Simulation summary

Within r2SCAN+rVV10, the band of the symmetric C-H stretch of CH2 bonded to two C (mixed with the symmetric C-H stretch of CH3 bonded to C; one mode per cell) at the reacting site after the step O-H* + O-Si(nPr)Cl2* → (O)2Si(nPr)Cl* + HCl (earlier: Si(nPr)Cl3 binds at O-H and loses Cl as HCl) on a-SiO2 surface at a coverage of 4.1 OH/nm² (cell area 1.5 nm²) (remark: such values missed their lab check in r2SCAN+rVV10; one small patch, and a learned potential made the glass; the product may have lower forms) is found to have a harmonic frequency ω of 3022 cm⁻¹, a Morse-estimated fundamental ν01 of 2894 cm⁻¹ and an ω_harm (D in place of H) of 2197 cm⁻¹.

Within HSE06, Al on Hf's site next to F on O's site in HfO2 [Pca21] (charge +1, spin 1/2, on the O site with 3 Hf at a mean 2.10 Å, about C1 symmetry, nucleus: Al with 5 O at 1.88 to 1.98 Å, part of the defect, 1.89 Å from the atom with the most spin) (remark: a lower, rearranged state exists; the electron may be partly the host's own; the isotropic part lacks core polarization) is found to have an a_iso(²⁷Al) of -34.4 MHz and a ²⁷Al anisotropic hyperfine constant b (A∥ = a + 2b) of 0.75 MHz.